Computed values

Ba3MoS6 [C2] by r2SCAN → enthalpy of formation -1.69 eV per atom
Y2Zn2Se5 [C2/m] by r2SCAN+rVV10 → enthalpy of formation -1.50 eV per atom
Sc3AsO6 [P-1] by r2SCAN+rVV10 → enthalpy of formation -3.25 eV per atom
wurtzite boron nitride by r2SCAN → enthalpy of formation -1.30 eV per atom [measured: formation enthalpy -262 kJ/mol, or -1.36 eV/atom (w-BN (wurtzitic), 298 K, derived from measured w-BN to h-BN transformation enthalpy, differential scanning calorimetry)]
Mg4(CN2)N2 [Pnma] by r2SCAN → enthalpy of formation -0.77 eV per atom
Ag2SiO5 [P4/mmm] by r2SCAN → enthalpy of formation -0.87 eV per atom
AuIrO4 [P-1] by r2SCAN → enthalpy of formation -0.43 eV per atom
Sc2SnTe5 [I4/mmm] by r2SCAN+rVV10 → enthalpy of formation -0.75 eV per atom